Simulation summary

(101)-oriented α-cristobalite SiO2 with surface concentrations of 2.4 × 10¹⁴ OSi(CH3)3/cm² and 2.4 × 10¹⁴ OH/cm², O atom (in a molecule with no bond to the surface; bonded to H and C; donating an H bond to O) of intact adsorbed acetylacetone (enol), at a coverage of 0.61/nm² by HSE06 ΔSCF on r2SCAN+rVV10 geometries (remark: its lab check passed, but had no case like this; one of several forms of this termination; at best metastable, as a reacted form is lower) => binding energy Eb of the oxygen 1s level with respect to the vacuum level of the surface without adsorbates (calibrated to one measured line) 538.46 eV, ΔEB(O 1s) relative to the substrate line 1.23 eV
an isolated pair of neutral Br and Pb atoms, lowest electronic state found, relative to the separate atoms by scalar-relativistic LDA (remark: not checked against measurements; lacks spin-orbit coupling, which matters here) => interaction potential at an internuclear distance of 1.1 Å 159.7 eV, interaction potential at an internuclear distance of 1.2 Å 103.8 eV, interaction potential at an internuclear distance of 1.3 Å 68.09 eV, interaction potential at an internuclear distance of 1.4 Å 44.56 eV, interaction potential at an internuclear distance of 1.5 Å 28.72 eV, interaction potential at an internuclear distance of 1.6 Å 17.91 eV
RhCl(CO)2 + H2O2 → Rh(OOH)(CO)2 + HCl (gas-phase protonolysis) by CCSD(T)//ωB97X-D3(BJ) (remark: the same calculation in ωB97M-V missed its lab check on transition metals' reaction enthalpies) => reaction enthalpy ΔHr (298 K) 7.9 kJ/mol
β-Si3N4, defect pair of a B substitutional on Si and a C substitutional on Si, charge +1, spin 1, about Cs symmetry, nucleus: N with 1 B at 1.57 Å and 2 Si at 1.73 Å, 2.45 Å from the atom with the most spin, mean of 2 alike by r2SCAN on HSE06 geometries => ¹⁴N quadrupole coupling constant e²qQ/h -2.02 MHz, spin density integrated over the atom's Voronoi cell 0.108 electrons
sapphire (Al2O3), defect pair of a C substitutional on O and a N substitutional on O, charge +1, spin 1, about C1 symmetry, nucleus: C with 1 N at 1.37 Å and 3 Al at 2.02 to 2.14 Å, part of the defect and with the most spin by PBEsol on HSE06 geometries (remark: the ground state is unsure) => ¹³C Fermi contact term a 22.0 MHz, ¹³C anisotropic hyperfine parameter b (A∥ = a + 2b) -25.1 MHz, spin density integrated over the atom's Voronoi cell 0.969 electrons
Ir (space group Fm-3m), in shear on (111) along [11-2], other stresses relaxed by r2SCAN (remark: not checked against measurements; approximate; only a few wavevectors were tested) => σ_true at first loss of stability (by phonon softening) 18.3 GPa, critical engineering shear strain γc for the first lattice instability 11.0 %
an isolated pair of neutral C and Al atoms, lowest electronic state found, positive if the Al end is positive by scalar-relativistic r2SCAN => dipole at 0.7 Å internuclear separation 2.21 D, dipole at 0.8 Å internuclear separation 2.33 D, dipole at 0.9 Å internuclear separation 2.42 D, dipole at 1 Å internuclear separation 2.51 D, dipole at 1.1 Å internuclear separation 2.70 D, dipole at 1.2 Å internuclear separation 2.99 D
wurtzite GaN with oxygen substituted on 12.5% of anion sites and a compensating cation-vacancy concentration of 4.17% of cation sites, Ga46N42O6 periodic cell, no epitaxial constraint, relaxed lattice by r2SCAN+rVV10 (remark: not checked against measurements) => cell length a 3.175 Å, unit-cell dimension along the c axis 5.165 Å
low-density a-InGaZnO4 (ρ = 4.75 g/cm³), In atom (bonded to 5 O; 2.78 Å from the defect) at interstitial H (charge -1; as a hydroxyl; nearest metals Zn at 2.3 Å, In at 2.6 Å, In at 2.7 Å, In at 2.8 Å and Ga at 2.9 Å) by r2SCAN (remark: such values missed their lab check, which had only other elements; a learned potential made the glass; metals trap two of the electrons, and in HSE06 such forms are almost never as stable as charge +1; includes a lasting rearrangement of the glass; the sign means little, as η is near 1) => C_Q (e²qQ/h) of ¹¹⁵In -84 MHz, electric-field-gradient (EFG) asymmetry η 0.90
HfO2 (space group Pca21), Al on Hf's site next to F on O's site, in its lowest form at each charge by HSE06 (remark: not checked against measurements) => lowest principal value of the elastic dipole tensor for q = -2, EF = E_VBM (positive = expansive) -9.7 eV, second-largest principal value of the elastic dipole tensor Pij at q = -2 with the Fermi level at the valence band edge (positive sign for expansion) -3.8 eV, largest principal elastic dipole component, q = -2, Fermi level referenced to and set at the VBM (positive sign for lattice dilation) 4.1 eV
otherwise H-covered Si(001)-2×1, reaction SiH3Cl(g) → SiH2Cl* + H* (dissociative adsorption) at the two atoms of one dimer (bare Ge and bare Ge), 2.36 nm² cell by ωB97M-V//r2SCAN+rVV10 (remark: not checked against measurements) => reactant adsorption energy (negative if bound) -0.42 eV, reaction energy relative to the separated reactants -1.99 eV
bare Si(100), with buckled dimers (p(2×2)), Si atom (bonded to O and 3 C) of intact adsorbed SiMe3(OH), coverage 0.85 per nm² by HSE06 ΔSCF on r2SCAN+rVV10 geometries (remark: not checked against measurements; at best metastable, as a reacted form is lower) => core-level Si 2p3/2 binding-energy shift (relative to Si bonded to O and 3 C in gaseous SiMe3(OH)) 0.60 eV